PET-MAD-S 1.6+D3(BJ) (machine-learned potential) run on Sr3CaSe8 (P2, No. 3) (remark: without LO-TO splitting) finished: highest phonon wavenumber at q = 0 (without LO–TO splitting) = 256 cm⁻¹
PET-MAD-S 1.6 (machine-learned potential) run on W2CSi (Imm2, No. 44) (remark: without LO-TO splitting) finished: highest phonon wavenumber at q = 0 (without LO–TO splitting) = 538 cm⁻¹
rVV10 run on HfMoSe2Te2 (P-6m2, No. 187) (remark: without LO-TO splitting) finished: highest phonon wavenumber at q = 0 (without LO–TO splitting) = 297 cm⁻¹
rVV10 run on HfSSe (P3m1, No. 156), external pressure of 6 GPa (remark: without LO-TO splitting) finished: highest phonon wavenumber at q = 0 (without LO–TO splitting) = 335 cm⁻¹
DFT (r2SCAN) run on HfPdGeSi (Pmn2_1, No. 31) (remark: without LO-TO splitting) finished: highest phonon wavenumber at q = 0 (without LO–TO splitting) = 362 cm⁻¹
DFT-PBEsol run on Li2Be2PBi (P4mm, No. 99) (remark: without LO-TO splitting) finished: highest phonon wavenumber at q = 0 (without LO–TO splitting) = 523 cm⁻¹
DFT (r2SCAN) run on SrCaZrPbO6 (R3), +0.8% uniaxial strain along [1-100] (remark: without LO-TO splitting) finished: highest phonon wavenumber at q = 0 (without LO–TO splitting) = 707 cm⁻¹
DFT (r2SCAN) run on TaCrIr10 (C2/m, No. 12) (remark: without LO-TO splitting) finished: highest phonon wavenumber at q = 0 (without LO–TO splitting) = 238 cm⁻¹
DFT-PBEsol run on SrZrGe2O7 (C2) (remark: without LO-TO splitting) finished: highest phonon wavenumber at q = 0 (without LO–TO splitting) = 847 cm⁻¹
MACE-MPA-0+D3(BJ) (machine-learned potential) run on Rb2InLaI6 (R3, No. 146), external pressure of 1 GPa (remark: doubtful: it relaxed to a cell whose proportions differ from the given one's by over 8%; without LO-TO splitting) finished: highest phonon wavenumber at q = 0 (without LO–TO splitting) = 137 cm⁻¹
DFT-PBEsol run on MnP-type ZrTe (remark: without LO-TO splitting) finished: highest phonon wavenumber at q = 0 (without LO–TO splitting) = 213 cm⁻¹
SevenNet-l3i5 (machine-learned potential) run on W2Nb2Ge3Si5 (P4mm) (remark: without LO-TO splitting) finished: highest phonon wavenumber at q = 0 (without LO–TO splitting) = 433 cm⁻¹